Within r²SCAN+rVV10, the previously adsorbate-free (110) face of rutile-structure TiO₂ loaded with 0.9 HBr per square nanometer (1.15 nm² supercell) (remark: sensitive to the slab's thickness) is found to have a mean Bader charge (added Br bonded to 1 Ti) of -0.53 e and a mean Br-Ti bond length (added Br bonded to 1 Ti) of 2.438 Å.
the clean GaN(101̄0) surface after uptake of 12.2 F atoms/nm² (0.99 nm² supercell) was studied in r²SCAN+rVV10 (remark: a rebuilt layer, which a real surface needn't reach), where its mean Bader charge (added F bonded to 2 Ga) equals -0.78 e and its mean F-Ga bond length (added F bonded to 2 Ga) equals 1.930 Å.
initially bare Pt(111), after adsorbing 5.0 Br per nm² (0.80 nm² cell) was studied in r²SCAN+rVV10 (remark: r2SCAN+rVV10's magnetism here may be an artefact), where its mean Bader charge (added Br bonded to 2 Pt) equals -0.19 e and its mean Br-Pt bond length (added Br bonded to 2 Pt) equals 2.539 Å.
Within r²SCAN+rVV10, rearranged OH-terminated amorphous SiO₂ after adsorption of 1.4 HF/nm² (1.45 nm² supercell) (remark: a rebuilt layer, which a real surface needn't reach; one patch of a glass that a learned potential made) is found to have a mean Bader charge (added H bonded to 1 O) of 0.62 e and a mean H-O bond length (added H bonded to 1 O) of 0.963 Å.
initially bare monoclinic ZrO2(-111), after adsorbing 1.5 HF per nm² (1.33 nm² cell) was studied in r²SCAN+rVV10, where its mean Bader charge (added F bonded to 1 Zr) equals -0.78 e and its mean F-Zr bond length (added F bonded to 1 Zr) equals 2.059 Å.
hydroxylated β-Ga2O3(010), with 5.8 terminal OH and 5.8 bridging OH per nm², after replacing 0.7 OH per nm² by Cl (1.37 nm² cell) was studied in r²SCAN+rVV10, where its mean Bader charge (added Cl bonded to 1 Ga) equals -0.65 e and its mean Cl-Ga bond length (added Cl bonded to 1 Ga) equals 2.241 Å.
initially clean monoclinic HfO₂(1̄11) with 3.1 O per nm² each replaced by 2 Cl (1.31 nm² supercell) was studied in r²SCAN+rVV10, where its mean Bader charge (added Cl bonded to 2 Hf) equals -0.68 e and its mean Cl-Hf bond length (added Cl bonded to 2 Hf) equals 2.632 Å.
Within r²SCAN+rVV10, H-adsorbed W(110) (θ = 1.2 H/nm², initially adsorbate-free surface) (0.85 nm² supercell) is found to have a mean Bader charge (added H bonded to 3 W) of -0.50 e and a mean H-W bond length (added H bonded to 3 W) of 1.997 Å.
Within r²SCAN+rVV10, Br-adsorbed Mo(110) (θ = 10.7 Br/nm², initially adsorbate-free surface) (0.84 nm² supercell) is found to have a mean Bader charge (added Br bonded to 3 Mo) of -0.41 e and a mean Br-Mo bond length (added Br bonded to 3 Mo) of 2.584 Å.
Within r²SCAN+rVV10, a rearranged form of bare C54-TiSi2(001), after adsorbing 11.5 Cl per nm² (1.57 nm² cell) (remark: a rebuilt layer, which a real surface needn't reach) is found to have a mean Bader charge (added Cl bonded to 2 Ti) of -0.65 e and a mean Cl-Ti bond length (added Cl bonded to 2 Ti) of 2.439 Å.
Within r²SCAN+rVV10, amorphous Al₂O₃ with F (rearranged, 1.8 HF adsorbed per nm²) (1.11 nm² supercell) (remark: a rebuilt layer, which a real surface needn't reach; one patch of a glass that a learned potential made) is found to have a mean Bader charge (added F bonded to 2 Al, with at least one of those over 0.6 Å above it) of -0.92 e and a mean F-Al bond length (added F bonded to 2 Al, with at least one of those over 0.6 Å above it) of 1.867 Å.
Within r²SCAN+rVV10, initially bare Ir(111), after adsorbing 3.9 Cl per nm² (0.76 nm² cell) is found to have a mean Bader charge (added Cl bonded to 3 Ir, in an fcc hollow) of -0.38 e and a mean Cl-Ir bond length (added Cl bonded to 3 Ir, in an fcc hollow) of 2.506 Å.
Within r²SCAN+rVV10, Cl-substituted hydroxylated MgO(111) (13.1 bridging OH/nm² before substitution, 3.3 OH/nm² replaced) (0.92 nm² supercell) is found to have a mean Bader charge (added Cl bonded to 3 Mg) of -0.88 e and a mean Cl-Mg bond length (added Cl bonded to 3 Mg) of 2.524 Å.
Within r²SCAN+rVV10, H-adsorbed Rh(111) (θ = 12.1 H/nm², initially adsorbate-free surface) (0.75 nm² supercell) (remark: its electronic state is in doubt; r2SCAN+rVV10's magnetism here may be an artefact) is found to have a mean Bader charge (added H bonded to 3 Rh, in an fcc hollow) of -0.16 e and a mean H-Rh bond length (added H bonded to 3 Rh, in an fcc hollow) of 1.832 Å.
Within r²SCAN+rVV10, AlN(0001) with 75% of the surface Al atoms terminated by NH₂ and 25% by NH₃, after adsorption of 6.0 HF/nm² (1.00 nm² supercell) (remark: the polar slab has an unscreened field) is found to have a mean Bader charge (added F bonded to 1 Al) of -0.90 e and a mean F-Al bond length (added F bonded to 1 Al) of 1.701 Å.
hydroxylated wurtzite ZnO(0001) (5.6 bridging OH nm⁻²) after Cl substitution of 5.5 OH nm⁻² (1.08 nm² supercell) was studied in r²SCAN+rVV10 (remark: the polar slab has an unscreened field), where its mean Bader charge (added Cl bonded to 2 Zn) equals -0.63 e and its mean Cl-Zn bond length (added Cl bonded to 2 Zn) equals 2.392 Å.
Within r²SCAN+rVV10, initially bare β-Si3N4(10-10), after adsorbing 4.5 HCl per nm² (1.32 nm² cell) (remark: a rebuilt layer, which a real surface needn't reach) is found to have a mean Bader charge (added H bonded to 1 N) of 0.40 e and a mean H-N bond length (added H bonded to 1 N) of 1.011 Å.
Within r²SCAN+rVV10, TiN(111), with a full layer of O in the places of the next N, after adsorbing 12.9 F per nm² (0.93 nm² supercell) (remark: a rebuilt layer, which a real surface needn't reach) is found to have a mean Bader charge (added F bonded to 1 Ti) of -0.57 e and a mean F-Ti bond length (added F bonded to 1 Ti) of 1.742 Å.
Within r²SCAN+rVV10, an initially clean α-MoO₃(010) slab in which 7.0 oxygen atoms per nm² have each been exchanged for 2 F (1.29 nm² supercell) (remark: a rebuilt layer, which a real surface needn't reach; the slab may be too thin) is found to have a mean Bader charge (added F bonded to 1 Mo) of -0.60 e and a mean F-Mo bond length (added F bonded to 1 Mo) of 1.864 Å.
Within r²SCAN+rVV10, 4H-SiC(0001), with one H on each top Si atom, after adsorbing 3.1 HF per nm² (0.98 nm² cell) (remark: a rebuilt layer, which a real surface needn't reach; on the hexagonally stacked one of this polytype's two terraces) is found to have a mean Bader charge (added F bonded to 1 Si) of -0.88 e and a mean F-Si bond length (added F bonded to 1 Si) of 1.608 Å.
InGaZnO₄ (amorphous, OH-terminated, rearranged) with Br substituted for OH at an areal density of 5.2 nm⁻² (1.16 nm² supercell) was studied in r²SCAN+rVV10 (remark: a rebuilt layer, which a real surface needn't reach; one patch of a glass that a learned potential made), where its mean Bader charge (added Br bonded to 1 Ga) equals -0.53 e and its mean Br-Ga bond length (added Br bonded to 1 Ga) equals 2.276 Å.
the clean RuAl(110) surface after uptake of 4.0 I atoms/nm² (1.00 nm² supercell) was studied in r²SCAN+rVV10 (remark: r2SCAN+rVV10's magnetism here may be an artefact), where its mean Bader charge (added I bonded to 2 Ru) equals -0.33 e and its mean I-Ru bond length (added I bonded to 2 Ru) equals 2.720 Å.
F-adsorbed Ru(0001) (θ = 4.0 F/nm², initially adsorbate-free surface) (0.76 nm² supercell) was studied in r²SCAN+rVV10, where its mean Bader charge (added F bonded to 3 Ru, in an fcc hollow) equals -0.67 e and its mean F-Ru bond length (added F bonded to 3 Ru, in an fcc hollow) equals 2.245 Å.
Within r²SCAN+rVV10, initially bare cubic TaN(100), after adsorbing 20.8 O per nm² (0.77 nm² cell) (remark: a rebuilt layer, which a real surface needn't reach; r2SCAN+rVV10's magnetism here may be an artefact; the slab may be too thin; the starting surface has a lower form) is found to have a mean Bader charge (added O bonded to 2 Ta, with at least one of those over 0.6 Å above it) of -1.15 e and a mean O-Ta bond length (added O bonded to 2 Ta, with at least one of those over 0.6 Å above it) of 1.909 Å.
Within r²SCAN+rVV10, S-adsorbed Ni(100) (θ = 12.5 S/nm², initially adsorbate-free surface) (0.96 nm² supercell) (remark: a rebuilt layer, which a real surface needn't reach; this coverage is unstable against its neighbours, or a lower structure was missed) is found to have a mean Bader charge (added S bonded to 4 Ni) of -0.49 e and a mean S-Ni bond length (added S bonded to 4 Ni) of 2.200 Å.
Within r²SCAN+rVV10, initially bare Ag(111), after adsorbing 13.9 Cl per nm² (0.86 nm² cell) (remark: a rebuilt layer, which a real surface needn't reach) is found to have a mean Bader charge (added Cl bonded to 3 Ag) of -0.55 e and a mean Cl-Ag bond length (added Cl bonded to 3 Ag) of 2.588 Å.
Within r²SCAN+rVV10, the surface obtained by adsorbing 1.7 HCl per nm² on the bare (111) face of bixbyite-structured In₂O₃ (1.78 nm² supercell) is found to have a mean Bader charge (added H bonded to 1 O) of 0.58 e and a mean H-O bond length (added H bonded to 1 O) of 0.964 Å.
I-adsorbed Al(111) (θ = 4.8 I/nm², initially adsorbate-free surface) (0.83 nm² supercell) was studied in r²SCAN+rVV10, where its mean Bader charge (added I bonded to 1 Al) equals -0.68 e and its mean I-Al bond length (added I bonded to 1 Al) equals 2.606 Å.
Within r²SCAN+rVV10, Si(111) bearing one Cl per top Si atom, following adsorption of 3.5 Cl per nm² (1.15 nm² supercell) (remark: a rebuilt layer, which a real surface needn't reach) is found to have a mean Bader charge (added Cl bonded to 1 Si) of -0.77 e and a mean Cl-Si bond length (added Cl bonded to 1 Si) of 2.067 Å.
N-adsorbed Cu(100) (θ = 11.8 N/nm², initially adsorbate-free surface) (1.01 nm² supercell) was studied in r²SCAN+rVV10 (remark: the slab may be too thin), where its mean Bader charge (added N bonded to 5 Cu) equals -1.27 e and its mean N-Cu bond length (added N bonded to 5 Cu) equals 1.838 Å.
Within r²SCAN+rVV10, the rearranged hydroxylated (OH-terminated) hexagonal La₂O₃(0001) surface at an adsorbed HF coverage of 3.3 nm⁻² (1.20 nm² supercell) (remark: a rebuilt layer, which a real surface needn't reach) is found to have a mean Bader charge (added H bonded to 1 La and 1 O) of 0.59 e, a mean H-La bond length (added H bonded to 1 La and 1 O) of 2.659 Å and a mean H-O bond length (added H bonded to 1 La and 1 O) of 0.994 Å.
Within r²SCAN+rVV10, initially bare Si0.5Ge0.5(100), with buckled dimers (p(2×2)), after adsorbing 4.9 HCl per nm² (1.23 nm² supercell) (remark: a rebuilt layer, which a real surface needn't reach; one random arrangement of the alloy) is found to have a mean Bader charge (added Cl bonded to 1 Si) of -0.77 e and a mean Cl-Si bond length (added Cl bonded to 1 Si) of 2.058 Å.